Calculated properties

Q: What does r2SCAN+rVV10 give for the reaction O-SiH2Me* + O3 → O-SiH2(OOOMe)* (oxidant's insertion; following O-H* + SiH3Me → O-SiH2Me* + H2; the grafted Si is bonded to one O of the surface) on OH-terminated α-cristobalite SiO2(101), 4.9 single SiOH/nm² (1.63 nm² surface cell)?
A: The ZPE contribution to the surface reaction barrier Ea, referenced to the adsorbed reactant is -0.03 eV, the ΔZPE of the transition state relative to the separated reactants is 0.00 eV, the zero-point energy correction to the adsorption energy before reaction is 0.03 eV and the zero-point energy correction to the reaction energy from the separated reactants to the product is 0.18 eV.

Task: estimate the r2SCAN+rVV10 result for the etch step (*Ge)2(*GeCl)GeCl + H2O(g) → (*Ge)2GeCl(OH) + *GeHCl (H2O breaking the Ge-Ge dimer bond) on Ge(100)-(2×1), with one Cl on each dimer atom (1.28 nm² cell).
Answer: zero-point contribution to the activation barrier measured from the adsorbed reactant -0.13 eV

Q: What does r2SCAN+rVV10 give for the ligand transfer Cl* + Zn(CH3)2 → CH3* + ZnCl(CH3), which hands CH3 to a top Hf atom (originally bonded to 4 O and 3 Cl) on chlorinated monoclinic HfO2(-111), with 9.2 Cl per nm² (1.31 nm² cell) (remark: includes the strain of a crowded layer)?
A: The zero-point energy contribution to the activation energy from the adsorbed state is 0.01 eV, the zero-point correction to the apparent activation barrier, measured from the separated reactants is 0.05 eV and the zero-point correction to the adsorption energy before reaction is 0.04 eV.